Within DFT-r2SCAN, a Si atom occupying a C lattice site (site 1 of 2) in trigonal C$_2$N$_5$V$_3$W$_4$ in P3m1 (with 25% silicon) is found to have a mean density of states in a window of roughly ±0.4 eV centred on E$_F$ of 0.359 states/eV per atom.
Within HISS, the (110) monoclinic ClCs$_5$F$_4$ surface in C2/m (slab thickness = 8.1 Å) is found to have a calculated minimum direct band gap of 6.086 eV.